Q: What does r2SCAN give for S-for-Si substitution at the (131) twin interface in TiSi2 with the C54 structure (substitutional on the Si sublattice, 1.1 Å from the grain-boundary plane, coverage 1 atom per 0.73 nm², cell with a shortest and c longest) (remark: not checked against measurements)?
A: The energy change on moving the solute from a substitutional site in bulk TiSi2 to the segregation site is -0.17 eV.